[HSE06 + transition-state theory with r²SCAN prefactors] interstitial H in amorphous In-Ga-Zn-O with an In:Ga:Zn atomic ratio of 5:1:6, sample #5, 162 atoms (remark: a learned potential made the glass; the activation energy is too high, to judge by measurements): Ea of defect diffusion in charge state +1, 100–400 °C = 1.05 eV, base-10 logarithm of the diffusivity prefactor D0 in cm²/s in the +1 charge state, 100–400 °C = -1.5
[DD-PBE0 + transition-state theory with r²SCAN prefactors] low-density amorphous InGaZnO₄ (mass density 5.53 g/cm³) containing an H_i defect, sample #5, 168 atoms (remark: a learned potential made the glass; the activation energy is too high, to judge by measurements): Ea of defect diffusion in charge state +1, 100–400 °C = 1.50 eV, base-10 logarithm of the diffusivity prefactor D0 in cm²/s in the +1 charge state, 100–400 °C = -1.6